Simulation summary

At the r2SCAN level, NbRhZn in P6_3/mmc, No. 194 shows a mean Bader charge on niobium atoms of 1.03 e, a mean Bader charge on rhodium atoms of -1.01 e and a mean Bader charge on zinc atoms of -0.02 e. According to r2SCAN, Zr2NiPt in P2_1/m, No. 11 has a mean Bader charge on zirconium atoms of 1.64 e, a mean Bader charge on nickel atoms of -1.19 e and a mean Bader charge on platinum atoms of -2.08 e. According to r2SCAN, La6FeSn2 in Fm-3m, No. 225 has a mean Bader charge on lanthanum atoms of 0.87 e, a mean Bader charge on iron atoms of -1.37 e and a mean Bader charge on tin atoms of -1.94 e. At the r2SCAN level, Cs2HfF6 in P-3m1, No. 164 shows a mean Bader charge on cesium atoms of 0.94 e, a mean Bader charge on hafnium atoms of 2.88 e and a mean Bader charge on fluorine atoms of -0.79 e. According to r2SCAN+rVV10, C6H15CdN9O3 in Cc has a mean Bader charge on cadmium atoms of 1.34 e, a mean Bader charge on carbon atoms of 0.47 e, a mean Bader charge on oxygen atoms of -1.25 e, a mean Bader charge on nitrogen atoms of -0.55 e and a mean Bader charge on hydrogen atoms of 0.30 e. According to r2SCAN+rVV10, C7H12Cl6N6O6 in C2, No. 5 has a mean Bader charge on carbon atoms of 1.41 e, a mean Bader charge on hydrogen atoms of 0.56 e, a mean Bader charge on oxygen atoms of -1.25 e, a mean Bader charge on nitrogen atoms of -1.34 e and a mean Bader charge on chlorine atoms of -0.17 e. At the r2SCAN level, Sc5Ge2Sb2 in Cmce, No. 64 shows a mean Bader charge on scandium atoms of 1.50 e, a mean Bader charge on germanium atoms of -1.99 e and a mean Bader charge on antimony atoms of -1.75 e. According to r2SCAN, Ag2GaSe2S in Cc, No. 9 has a mean Bader charge on silver atoms of 0.41 e, a mean Bader charge on gallium atoms of 1.13 e, a mean Bader charge on selenium atoms of -0.61 e and a mean Bader charge on sulfur atoms of -0.74 e. According to r2SCAN+U, Ba2Cu2NiF12 in P-1 has a mean Bader charge on barium atoms of 1.77 e, a mean Bader charge on copper atoms of 1.72 e, a mean Bader charge on nickel atoms of 1.56 e and a mean Bader charge on fluorine atoms of -0.71 e. At the r2SCAN level, Sc6Te2S in C2/m shows a mean Bader charge on scandium atoms of 0.93 e, a mean Bader charge on tellurium atoms of -1.88 e and a mean Bader charge on sulfur atoms of -1.85 e. At the r2SCAN+U level, CuZnPu2O8 in Cmmm, No. 65 shows a mean Bader charge on copper atoms of 1.30 e, a mean Bader charge on zinc atoms of 1.43 e, a mean Bader charge on plutonium atoms of 2.72 e and a mean Bader charge on oxygen atoms of -1.02 e. According to r2SCAN+U+rVV10, K3Mn2I2Cl5 in I4/mmm, No. 139 has a mean Bader charge on potassium atoms of 0.87 e, a mean Bader charge on manganese atoms of 1.42 e, a mean Bader charge on iodine atoms of -0.74 e and a mean Bader charge on chlorine atoms of -0.79 e. According to r2SCAN, Sc6RuCu in I4/mmm, No. 139 has a mean Bader charge on scandium atoms of 0.72 e, a mean Bader charge on ruthenium atoms of -2.68 e and a mean Bader charge on copper atoms of -1.65 e. At the r2SCAN level, Ca3Co2Ge7 in Cmmm shows a mean Bader charge on calcium atoms of 1.36 e, a mean Bader charge on cobalt atoms of -0.46 e and a mean Bader charge on germanium atoms of -0.45 e. At the r2SCAN level, Sc2MgIn in Pmmm, No. 47 shows a mean Bader charge on scandium atoms of 1.08 e and a mean Bader charge on indium atoms of -1.97 e. At the r2SCAN+rVV10 level, U(BH4)4 in Cmcm, No. 63 shows a mean Bader charge on uranium atoms of 2.28 e, a mean Bader charge on boron atoms of 1.79 e and a mean Bader charge on hydrogen atoms of -0.59 e. At the r2SCAN level, Ru2Al in Cmcm, No. 63 shows a mean Bader charge on ruthenium atoms of -1.03 e and a mean Bader charge on aluminum atoms of 2.06 e. According to r2SCAN, HfRuIrZn in F-43m has a mean Bader charge on hafnium atoms of 1.72 e, a mean Bader charge on ruthenium atoms of -0.71 e, a mean Bader charge on iridium atoms of -1.40 e and a mean Bader charge on zinc atoms of 0.38 e. According to r2SCAN, Hf2CS in R3m, No. 160 has a mean Bader charge on hafnium atoms of 1.81 e, a mean Bader charge on carbon atoms of -2.23 e and a mean Bader charge on sulfur atoms of -1.39 e. At the r2SCAN+U level, MgNb2V2O8 in C2, No. 5 shows a mean Bader charge on magnesium atoms of 1.76 e, a mean Bader charge on niobium atoms of 2.77 e, a mean Bader charge on vanadium atoms of 1.57 e and a mean Bader charge on oxygen atoms of -1.31 e. According to r2SCAN, Cu5Zn4 in I4/mmm, No. 139 has a mean Bader charge on copper atoms of -0.12 e and a mean Bader charge on zinc atoms of 0.15 e. According to r2SCAN, Rh3Si in Pnma, No. 62 has a mean Bader charge on rhodium atoms of -0.36 e and a mean Bader charge on silicon atoms of 1.07 e. According to r2SCAN+U+rVV10, KYCuBr6 in C2, No. 5 has a mean Bader charge on potassium atoms of 0.86 e, a mean Bader charge on yttrium atoms of 2.09 e, a mean Bader charge on copper atoms of 0.85 e and a mean Bader charge on bromine atoms of -0.63 e. At the r2SCAN+rVV10 level, Na8As2Po in Immm, No. 71 shows a mean Bader charge on sodium atoms of 0.78 e, a mean Bader charge on arsenic atoms of -2.28 e and a mean Bader charge on polonium atoms of -1.71 e. At the r2SCAN level, RhZn in C2/m, No. 12 shows a mean Bader charge on rhodium atoms of -0.43 e and a mean Bader charge on zinc atoms of 0.43 e. According to r2SCAN, NaH4F5 in I41/a has a mean Bader charge on sodium atoms of 0.93 e, a mean Bader charge on hydrogen atoms of 0.75 e and a mean Bader charge on fluorine atoms of -0.79 e. According to r2SCAN, Zr6As2S in C2/m has a mean Bader charge on zirconium atoms of 0.90 e, a mean Bader charge on arsenic atoms of -1.84 e and a mean Bader charge on sulfur atoms of -1.73 e. At the r2SCAN level, LaCoZn2 in Cmcm, No. 63 shows a mean Bader charge on lanthanum atoms of 1.27 e, a mean Bader charge on cobalt atoms of -0.57 e and a mean Bader charge on zinc atoms of -0.35 e. According to r2SCAN+rVV10, C13H13F2NO5 in P-1 has a mean Bader charge on carbon atoms of 0.35 e, a mean Bader charge on hydrogen atoms of 0.08 e, a mean Bader charge on oxygen atoms of -0.90 e, a mean Bader charge on nitrogen atoms of 0.32 e and a mean Bader charge on fluorine atoms of -0.68 e. At the r2SCAN+U level, Ba2YPuO6 in I4/m, No. 87 shows a mean Bader charge on barium atoms of 1.57 e, a mean Bader charge on yttrium atoms of 2.21 e, a mean Bader charge on plutonium atoms of 2.57 e and a mean Bader charge on oxygen atoms of -1.32 e. At the r2SCAN level, YCo2RuC in P4/mmm shows a mean Bader charge on yttrium atoms of 1.60 e, a mean Bader charge on cobalt atoms of 0.00 e, a mean Bader charge on ruthenium atoms of -0.39 e and a mean Bader charge on carbon atoms of -1.22 e. According to r2SCAN+rVV10, RbTl2IrBr6 in Pmmn, No. 59 has a mean Bader charge on rubidium atoms of 0.87 e, a mean Bader charge on thallium atoms of 0.70 e, a mean Bader charge on iridium atoms of 0.73 e and a mean Bader charge on bromine atoms of -0.50 e.